DFT results

When the post-reaction complex for the gas-phase ligand metathesis TaBr$_{5}$ + GeH$_{4}$ → TaHBr$_{4}$ + GeH$_{3}$Br (multiplicity = 1) is calculated with PBE0-D3(BJ)//ωB97X-D3(BJ) (remark: not checked against measurements), the enthalpy at 298 K with respect to the infinitely separated reactants is 17.6 kJ/mol.
We ran r2SCAN+rVV10 on Sn-substituted Pca2₁ ZrO$_{2}$, 6.25% of cation sites (film orientation (111), +2% biaxial strain, Zr$_{30}$Sn$_{2}$O$_{64}$ simulation cell, one quasi-random structure) and found that its mean q$_{B}$(Sn) is 2.58 e, its mean q$_{B}$(Zr) is 2.69 e and its mean q$_{B}$(O) is -1.34 e.
When an O atom (neighbours Ga at 1.82 Å (which has 5 O), Ga at 1.90 Å (5 O), Ga at 1.95 Å (5 O)) in amorphous-phase Ga$_{2}$O$_{3}$ (melt-quench model no. 3, without defects, 1 eV smearing, energy calibration from the experimental ZnO peak position) is calculated with r2SCAN with half a core hole (remark: such values missed their lab check; a learned potential made the glass), the photon energy at which the O K-edge absorption cross section first reaches 0.25 Mb is 532.41 eV, the E$_{centroid}$ (O K-edge XAS, 528–548 eV) is 539.62 eV, the energy of the 1st of 3 peaks in the oxygen K-edge X-ray absorption spectrum is 536.0 eV, the energy position of oxygen K-edge XANES peak 2 of 3 is 540.5 eV and the E$_{peak}$ (O K-edge absorption, peak 3 of 3) is 544.5 eV.
When a magnesium interstitial in orthorhombic MoN [Pnma] is calculated with r2SCAN (remark: not checked against measurements; the perfect host can distort, which makes this less sure), the E$_{sol}$(Mg) vs. bulk Mg is 7.21 eV.